crystal	symmetry	system	method	remark	result
rhombohedral manganese palladium sulfide (MnPdS2)	R-3m, rhombohedral	(10-10) slab, thickness t = 5.4 Å	DFT (PBEsol)	-	density of states within about 0.2 eV of the Fermi level 0.566 states/eV per atom; spin polarisation near the Fermi level 3.81 %; largest spin moment on one atom 2.330 μB
monoclinic Au5Cu4Ga2 intermetallic	C2/m, monoclinic	(100) slab, thickness t = 8.5 Å	DFT (r2SCAN)	-	density of states within about 0.2 eV of the Fermi level 0.266 states/eV per atom
rhombohedral copper molybdenum bromide (Cu2MoBr6)	R-3, rhombohedral	freestanding sheet, 2-layer slab	TM	-	density of states within about 0.2 eV of the Fermi level 0.586 states/eV per atom; spin polarisation near the Fermi level 97.44 %; largest spin moment on one atom 1.962 μB
monoclinic As5Sc6Se(010) slab	C2/m, monoclinic	thickness t = 5.7 Å	DFT-LDA	-	density of states within about 0.2 eV of the Fermi level 0.531 states/eV per atom
tetragonal Mg2La3In intermetallic	P4/mmm, tetragonal	(110) slab, thickness t = 5.5 Å	HISS	-	density of states within about 0.2 eV of the Fermi level 0.912 states/eV per atom
tetragonal Sc3Ir2Cu intermetallic	P4/mmm, tetragonal	(110) slab, thickness t = 6.7 Å	HSE03+SOC	-	density of states within about 0.2 eV of the Fermi level 0.565 states/eV per atom
rhombohedral BaSrPdGa intermetallic	R3m, rhombohedral	-	N12-SX	-	density of states within about 0.2 eV of the Fermi level 0.782 states/eV per atom; mean Fermi velocity 4.473 10⁵ m/s
tetragonal Fe2PtNi intermetallic	I4/mmm, tetragonal	-	DFT (r2SCAN)	-	density of states within about 0.2 eV of the Fermi level 0.602 states/eV per atom; mean Fermi velocity 4.972 10⁵ m/s; spin polarisation near the Fermi level -55.05 %; largest spin moment on one atom 3.111 μB
PdAuCuSn2 intermetallic	-	(11-20)-oriented slab, slab thickness of about 9 Å, indexed in the ordered cell, Sn atoms nearest the surface replaced with In	DFT (r2SCAN)	-	density of states within about 0.2 eV of the Fermi level 0.389 states/eV per atom
rhombohedral ZnSn2Bi intermetallic	R3m, rhombohedral	(11-20) slab, thickness t = 8.7 Å	DFT (PBEsol)	doubtful	density of states within about 0.2 eV of the Fermi level 0.427 states/eV per atom
SrMg2Ag2Sn2	R-3m	(10-10) surface, 6.8 Å film	SCAN+rVV10	-	density of states within about 0.2 eV of the Fermi level 0.458 states/eV per atom
cubic calcium platinum germanide (CaPtGe)	P213, cubic	(001) slab, thickness t = 12.9 Å	DFT (r2SCAN)	-	density of states within about 0.2 eV of the Fermi level 0.431 states/eV per atom
orthorhombic NiAl2 intermetallic	Immm, orthorhombic	(100) slab, thickness t = 7.8 Å	WC	-	density of states within about 0.2 eV of the Fermi level 0.320 states/eV per atom
hafnium gold nitride (HfAuN)	-	(010)-oriented slab, thickness t ≈ 10 Å (ordered-cell indices)	DFT (r2SCAN)	-	density of states within about 0.2 eV of the Fermi level 0.265 states/eV per atom
hexagonal hafnium selenide (Hf2Se)	P63/mmc, hexagonal	(0001) slab, thickness t = 12.2 Å	DFT (PBEsol)	-	density of states within about 0.2 eV of the Fermi level 1.228 states/eV per atom
tetragonal TaMn4Al3 intermetallic	P4/mmm, tetragonal	-	hybrid DFT (HSE06)	-	density of states within about 0.2 eV of the Fermi level 0.329 states/eV per atom; spin polarisation near the Fermi level -15.57 %; largest spin moment on one atom 3.842 μB